Q: What does r2SCAN give for an In atom (bonded to 5 O; 2.88 Å from the defect) at interstitial H (charge -1; as a hydroxyl; nearest metals Zn at 2.5 Å, Zn at 2.5 Å, In at 2.7 Å, In at 2.9 Å and Zn at 3.0 Å) in amorphous indium-zinc oxide (1:2 In:Zn) (remark: not checked against measurements; a learned potential made the glass; it may ionize in a larger cell; metals trap two of the electrons, and in HSE06 such forms are almost never as stable as charge +1; includes a lasting rearrangement of the glass; without the cell's charged background, about 0.2 eV higher per unit of positive charge; with the core hole its sign may differ)?
A: The In 1s binding energy shift in the initial-state approximation, relative to the In mean in the pristine film is 0.15 eV and the defect-induced initial-state shift in the In 1s binding energy of the same atom is -0.12 eV.

Q: What does r²SCAN+rVV10//rev-vdW-DF2 give for the reaction cyclo[CH(SiH)CHCHCHCH]* → (Cp)* + SiH* on Mo/Si-terminated tetragonal MoSi2(110) (remark: not checked against measurements)?
A: The reaction energy E_rxn, non-interacting separate adsorbates is -0.02 eV.

Task: estimate the PBEsol result for polar orthorhombic (Pca21) Hf0.5Zr0.5O2 with Mg on 6.25% of the cation sites and Ta on 12.5% of the cation sites (stress-free, one quasi-random Hf13Zr13Ta4Mg2O64 cell, uniform polarization reversal with oxygen crossing the cation planes, through Pbcm) (remark: the same calculation in r2SCAN+rVV10 missed its lab check; real films switch at far lower fields).
Answer: intrinsic coercive field from max. dE/dP along the path, forward switching 16.3 MV/cm and intrinsic switching field from the maximum slope of the energy path, backward 17.7 MV/cm

Task: estimate the RPBE//rev-vdW-DF2 result for Ru(chd)(CO)3* → Ru(cyclo[CH2CHCHCHCHCH])(CO)3* + H* on Ru(0001) with 3.8 CO nm⁻² preadsorbed (1.59 nm² cell, chd: 1,3-cyclohexadiene) (remark: it binds differently on the clean surface).
Answer: change in transition-state energy from the clean surface, with both energies relative to the gas 0.81 eV